formula  symmetry  functional  calculated direct band gap [eV]
AlSc₄N₅  R-3m  HSE06  2.459
Sc₃AlIn₂N₆  P31m  PBE0  3.756